- orthorhombic HfSiW (Pnma): Ziman's formula (on r2SCAN's electron-phonon coupling, with PBEsol's spin-orbit correction) rise of the phonon-limited resistivity with temperature at 300 K 0.373 % per K
- tetragonal V3W5 (P4/mmm): Ziman's formula (on r2SCAN's electron-phonon coupling, with PBEsol's spin-orbit correction) rise of the phonon-limited resistivity with temperature at 300 K 0.390 % per K
- orthorhombic SSbSc2 (Pnma): Ziman's formula (on r2SCAN's electron-phonon coupling, with PBEsol's spin-orbit correction) rise of the phonon-limited resistivity with temperature at 300 K 0.382 % per K
- orthorhombic B2Ir2La (Fddd), spin-orbit: if heavy: Ziman's formula (on r2SCAN's electron-phonon coupling, with PBEsol's spin-orbit correction) rise of the phonon-limited resistivity with temperature at 300 K 0.378 % per K
- Heusler Ni2HfAl (Fm-3m): Ziman's formula (on r2SCAN's electron-phonon coupling, with PBEsol's spin-orbit correction) rise of the phonon-limited resistivity with temperature at 300 K 0.349 % per K
- HfZr2C (R-3m): Ziman's formula (on r2SCAN's electron-phonon coupling, with PBEsol's spin-orbit correction) rise of the phonon-limited resistivity with temperature at 300 K 0.363 % per K
- tetragonal Ir2MgSc3 (P4/mmm): Ziman's formula (on r2SCAN's electron-phonon coupling, with PBEsol's spin-orbit correction) rise of the phonon-limited resistivity with temperature at 300 K 0.369 % per K
- orthorhombic GaSc2Sn3 (Amm2), spin-orbit: if heavy: Ziman's formula (on r2SCAN's electron-phonon coupling, with PBEsol's spin-orbit correction) rise of the phonon-limited resistivity with temperature at 300 K 0.353 % per K